Calculated properties

r2SCAN meta-GGA gives Sb_Se (site 2 of 4) in AgBSe2 (space group P1) (1/16 substitution) a total magnetic moment per cell of 0.999 μ_B.

HSE06 hybrid DFT gives Ca4Cd3Ag intermetallic (space group Im-3m) a computed energy gap of 0.00 eV.